First-principles data

Q: What does r2SCAN+rVV10 give for the Sr₂CaBi₂(101̄0) surface in P3̄m1 (a half-occupied layer of Ca termination above SrBi)?
A: The outward displacement of the outermost Ca atoms relative to the slab centre is -0.53 Å.

Q: What does r2SCAN give for a dilute S impurity in A15 Nb₃Ge in Pm3̄n (remark: it replaces Ge)?
A: The solution enthalpy at the solid solubility limit is 1.16 eV and the volume change is -3.9 Å³ per solute atom.